c-Si, germanium–carbon defect pair (Ge_Si–C_i), charge -1, spin 1/2, about Cs symmetry, nucleus: Si with 4 Si at 2.37 to 2.44 Å, 3.37 Å from the atom with the most spin by DFT-HSE06 (remark: the isotropic part lacks core polarization) -> isotropic ²⁹Si hyperfine coupling a -56.4 MHz, axial ²⁹Si hyperfine coupling b (A∥ = a + 2b) 2.37 MHz
beta-N4Si3, germanium substituting for silicon (Ge_Si), charge -1, spin 1/2, about Cs symmetry, nucleus: Si with 4 N at 1.71 to 1.74 Å, 5.88 Å from the atom with the most spin, mean of 2 alike by DFT-HSE06 (remark: this charge is never the stable one; the isotropic part lacks core polarization) -> isotropic ²⁹Si hyperfine coupling a -14.1 MHz, axial ²⁹Si hyperfine coupling b (A∥ = a + 2b) -0.73 MHz
3C-CSi, carbon self-interstitial (C_i), 3C polytype, charge +1, spin 1/2, about D2 symmetry, nucleus: Si with 4 C at 1.86 to 1.89 Å, 4.4 Å from the atom with the most spin, mean of 4 alike by DD-PBE0 on HSE06 geometries (remark: the isotropic part lacks core polarization) -> isotropic ²⁹Si hyperfine coupling a -14.9 MHz, axial ²⁹Si hyperfine coupling b (A∥ = a + 2b) -1.62 MHz
low quartz (O2Si), silicon self-interstitial (Si_i), charge +3, spin 1/2, about C1 symmetry, nucleus: Si with 4 O at 1.58 to 1.79 Å, part of the defect, 3.64 Å from the atom with the most spin by DD-PBE0 on HSE06 geometries (remark: this charge is never the stable one; the isotropic part lacks core polarization) -> isotropic ²⁹Si hyperfine coupling a -7.45 MHz, axial ²⁹Si hyperfine coupling b (A∥ = a + 2b) -1.08 MHz